DFT results

According to PBE0-D3(BJ), the gas-phase reaction Ir(EtCp)(C2H4)2 → Ir(C2H4)2 + EtCp has a min. d(Ir-C) to the dissociating ligand, reactant structure of 2.178 Å, a r_max(Ir–C), leaving ligand, reactant of 2.281 Å, a total WMBO to the leaving ligand of 1.27, a net Bader charge on the leaving group in the reactant of -0.19 e and an electronic dissociation energy with fragments kept at their geometries in the reactant of 530 kJ/mol.